Calculated properties

| Compound | Symmetry | Theory | Formation energy [eV/atom] |
|---|---|---|---|
| rubidium lithium indium chloride (Rb2LiInCl6) | Fm-3m, cubic | MACE-MPA-0 (machine-learned potential) | -1.74 |
| Si4SnGe3 | P-43m | DFT (PBE) | 0.08 |